Within MS2, Li₄SeS (P4/mmm, no. 123) is found to have an enthalpy of mixing ΔH_mix from the Fm-3m end members Li₂Se and Li₂S of 6.752 meV per atom.